Computed values

r²SCAN gives Bi<sub>Hf</sub> in HZO (#4) (chemically ordered alloy) a Bader charge on Bi for defect charge state q = +1 of 2.63 e and a Bader charge on Bi for defect charge state q = -1 of 2.05 e.